Compound & Space group & System & Method & Remark & Result \\
\hline
BaPd2GeAs & I4/mmm & neutral Ge-on-As antisite, 30-atom cell & r2SCAN+rVV10 & - & average DOS within approximately ±0.4 eV of the Fermi level 0.432 states/eV per atom \\
PdNiGa & P4/nmm & Fe_Pd defect, 1 out of 8 & SCAN+rVV10 & - & average DOS within approximately ±0.4 eV of the Fermi level 0.553 states/eV per atom; spin polarization ratio near the Fermi energy -13.35 %; total magnetic moment per cell 3.78 μB; maximum local spin moment 2.981 μB \\
Sr2BeP2 & Cmc21 & Li_i^× defect, supercell size: 30 atoms & HSE06 & - & computed max. energy gap near E_F 0.233 eV; computed energy separation between the highest filled and lowest empty states 0.000 eV \\
Ba2Au5Ga & I4mm & (100) surface, 13.0 Å film & optB88-vdW & doubtful: the cells may differ in a second way, such as a distortion that only some of them made, so their differences needn't come from the stated change & average DOS within approximately ±0.2 eV of the Fermi level 0.406 states/eV per atom \\
Cd5HgS4Te2 & P1 & Cl_S defect (site 3 of 4), 1 out of 16 & HSE06 & - & substitution energy 0.36 eV \\
RhCo3Ni2Al6 & C2/m & (001) surface plane, thickness t = 18.3 Å & HSE06 & doubtful: it includes the strain energy of another functional's geometry & E_surf 2.03 J/m2 \\
YSeF & P4/nmm & V_F^× defect, 24-atom host supercell, chemical potentials taken from the elemental phases & r2SCAN+rVV10 & - & defect formation energy 6.33 eV \\
AlGa5Si6P6 & Cm & - & PET-OMat-S (machine-learned potential) & - & G_VRH 52.40 GPa; polycrystalline Young's modulus (Hill) 129.2 GPa; highest Γ-point phonon frequency of the simulation cell 487.2 cm-1; E_mix (ref. AlSiP and GaSiP, both R3m) -3.071 meV/atom; VRH Poisson's ratio 0.233; calculated Vickers hardness (empirical relation) 7.913 GPa \\
KNi2Sb2P2 & Immm & Al_Ni defect, x_Al = 25% & revTPSS & - & average DOS within approximately ±0.4 eV of the Fermi level 0.357 states/eV per atom \\
CsRu2As2 & I4/mmm & (101) surface plane, thickness t = 7.7 Å & r2SCAN & - & average nearest-neighbor distance 2.646 angstrom; separation of the film's two opposite outermost atomic planes 6.500 angstrom; closest atom–atom distance 2.355 angstrom \\
Cd4AlGa3As4S4 & R3m & - & r2SCAN+rVV10 & - & computed E_gap 1.13 eV \\
Ge7C5 & Cm & Al_Ge defect (site 5 of 7), 1 out of 21 & LDA & - & average DOS within approximately ±0.4 eV of the Fermi level 0.108 states/eV per atom \\
SnHfSe3 & P21/m & - & LDA & doubtful: it includes the strain energy of another functional's geometry & E_f -0.88 eV atom⁻¹ \\
hexagonal Ga2S3 & - & Mn_Ga defect (site 1 of 2), 1 out of 12 & HSE06 & - & length of lattice vector a 6.539 angstrom; length of lattice vector c 18.13 angstrom; average nearest-neighbor distance at the 4-coordinate dopant site 2.434 angstrom; volume change per atom 0.314 % \\
Mn2Co4Ga2C & - & (101) film, about 8 Å thick (on the ordered crystal's own axes) & PBEsol+DMFT & - & maximum PM-phase persistent d-shell moment 3.312 μB; largest unscreened (instantaneous) d-shell local moment 3.520 μB \\
TaPtSe2Te2 & P-3m1 & - & optPBE-vdW & - & average DOS within approximately ±0.4 eV of the Fermi level 0.388 states/eV per atom \\
MnCuGa & - & slab cut parallel to the (11-20) plane, t ≈ 8 Å, outermost Cu atoms replaced with Ag & HISS & doubtful & work function φ 4.63 eV \\
Lu2Sc2InN5 & C2 & - & PBEsol & - & volume per atom 12.3 A^3/atom \\
Ag3SbS2Se2 & C2 & - & HISS+SOC & - & computed energy separation between the highest filled and lowest empty states 1.244 eV \\
Ba5Mg4Ga & P4/mmm & (101) surface plane, thickness t = 8.1 Å & HSEsol+SOC & doubtful: it includes the strain energy of another functional's geometry & E_surf 0.48 J/m2 \\
Sc4Ag2CuAl & R-3m & (11-20) surface, 11.8 Å film & HISS & - & average DOS within approximately ±0.2 eV of the Fermi level 0.636 states/eV per atom \\
InNbO3 & - & ultrathin sheet & r2SCAN+rVV10 & - & electron affinity (EA) 3.27 eV \\
HfZrGe2O8 & Pm & V_O^× defect (site 1 of 8), supercell size: 24 atoms & LAK & - & computed max. energy gap near E_F 2.247 eV; computed energy separation between the highest filled and lowest empty states 2.247 eV \\
Sc2ZrTaNi8Ga4 & Imm2 & - & HSE06 & - & E_f -0.56 eV atom⁻¹ \\
HfTi5V2N4 & Pm & neutral Ti vacancy (site 3 of 5), 36-atom cell & r2SCAN & - & average outward displacement of the defect's nearest neighbors 0.010 angstrom; maximum host-atom displacement 0.114 angstrom \\
NbIn & I4/mmm & Nb_In^× defect, 24-atom supercell, Nb-rich conditions & PET-OMat-S (machine-learned potential) & - & defect formation energy 0.72 eV \\
fluorite-type PtSn2 & - & - & BEEF-vdW & - & average DOS within approximately ±0.4 eV of the Fermi level 0.361 states/eV per atom \\
PbCd5S3Te3 & Cm & neutral Cd vacancy (site 4 of 5), 36-atom cell, from the pure elements & r2SCAN+rVV10 & doubtful & defect formation energy 2.42 eV \\
Ta2WVS8 & P3m1 & Sb_S defect (site 6 of 8), 1 out of 24 & HSE06+D3(BJ) & - & maximum local spin moment 1.143 μB \\
Co3Ni & I4/mmm & (100) surface, 7.0 Å film & r2SCAN & - & computed E_gap 0.00 eV \\
MoNiAl10 & R-3 & Li_Ni defect, 1 out of 4 & HSE06 & - & average DOS within approximately ±0.4 eV of the Fermi level 0.381 states/eV per atom \\
Cu8Te3SeS4 & P1 & - & PET-OMAD-S (machine-learned potential) & - & E_f -0.05 eV atom⁻¹ \\